Computed values

Crystal	Symmetry	Theory	E_f [eV atom⁻¹]	experimental value
ZrVF6	P63/mmc	r2SCAN+U	-3.6	-
Li2Ni7Si3	I4/mmm	LDA	-0.6	-
scheelite-type NH₄ReO₄	I4₁/a, no. 88	r2SCAN+rVV10	-1.2	formation enthalpy -945.6 kJ/mol (298 K)
SrZrSe₃ (strontium zirconium selenide)	Pnma, no. 62	GGA-PBE	-1.6	-
NaCoTiO4	P21/m	r²SCAN	-2.3	-
Ag₂CdFe₂S₅	Cc, no. 9	r²SCAN	-0.5	-
P₂O₅ (phosphorus(V) oxide)	Cm, no. 8	r2SCAN+rVV10	-2.1	P2O5 (M form, R3c): formation enthalpy -360 kcal/mol (291 K, from white P, combustion calorimetry)
ReO₃ (rhenium(VI) oxide)	P3̄1c, no. 163	GGA-PBE	-1.6	ReO3 (cubic, Pm-3m): formation enthalpy -610.9 kJ/mol (298 K)